Calculated properties

At the RPBE//r2SCAN+rVV10 level, the reaction GeH4(g) → GeH3* + H* (dissociative adsorption) at two bonded surface atoms (bare Si and bare Si) on otherwise H-passivated Si(110) surface (slab model with a 1.25 nm² lateral cell) (remark: not checked against measurements) shows an adsorption energy before reaction (negative if bound) of 0.11 eV and a reaction energy (from the separated reactants to the product) of -1.79 eV.